Simulation summary

1. CdGa2GeO6 [C2/c]: DFT-PBEsol bulk modulus B_0 100 GPa
2. YMo3WCu3O12 [R-3]: MACE-MPA-0 (machine-learned potential) bulk modulus B_0 207 GPa
3. LaAl [Cmcm]: hybrid DFT (HSE06) bulk modulus B_0 55 GPa
4. LaTa2Ir2 [I4/mmm]: hybrid DFT (HSE06) bulk modulus B_0 164 GPa
5. Cd5Zn2Se7 [R3m]: DFT-PBEsol bulk modulus B_0 54 GPa
6. Hf6CoZn2 [P-62m]: MACE-MPA-0 (machine-learned potential) bulk modulus B_0 107 GPa
7. ScHfIrCu [F-43m]: DFT-PBEsol bulk modulus B_0 160 GPa
8. BaCuGa2 [Cmcm]: PET-MAD-S 1.6 (machine-learned potential) bulk modulus B_0 54 GPa
9. ordered Hf2Ge0.5Si0.5 [I422]: DFT-PBEsol bulk modulus B_0 148 GPa
10. Mg2Cd4Y3Ag3 [Imm2]: DFT (r2SCAN) bulk modulus B_0 66 GPa
11. MnPd8 [I4/mmm]: DFT-PBEsol bulk modulus B_0 192 GPa
12. Rh2Cu2Zn3 [R-3m]: HSE03 bulk modulus B_0 144 GPa